DFT (r2SCAN) gives hexagonal Mg14ZnSb (P-6m2) a density of states within about 0.4 eV of the Fermi level of 0.363 states/eV per atom.
DFT-PBE predicts that monoclinic Zn3Al2Ge3N8 (Pm) (-0.8% uniaxial strain along [100]) has a density of states within about 0.4 eV of the Fermi level of 0.138 states/eV per atom.
PBE+D3(BJ) gives hexagonal WMo2SnSe8 (P-6m2) a density of states within about 0.4 eV of the Fermi level of 0.196 states/eV per atom.
DFT (r2SCAN) gives InBiGaAlSb4 (Aem2) (-3% biaxial strain in the (100) plane) a density of states within about 0.4 eV of the Fermi level of 0.217 states/eV per atom, an energy relative to the unstrained cell of 11.37 meV/atom and a mean in-plane stress, positive in tension of -1.602 GPa.
RPBE gives tetragonal Ba2YTi3O8 (P4/mmm) a density of states within about 0.4 eV of the Fermi level of 0.321 states/eV per atom.
PW91 gives monoclinic PdNi7Si8 (Cm) (-3% biaxial strain in the (001) plane) a density of states within about 0.4 eV of the Fermi level of 0.305 states/eV per atom.
DFT-PBEsol gives Nb3VO8 (C222) a density of states within about 0.4 eV of the Fermi level of 0.308 states/eV per atom, a spin polarisation near the Fermi level of -12.50 % and a largest spin moment on one atom of 0.753 μB.
DFT-PBEsol predicts that orthorhombic Zr4Hf4CN7 (Amm2) (at 5 GPa) has a density of states within about 0.4 eV of the Fermi level of 0.272 states/eV per atom.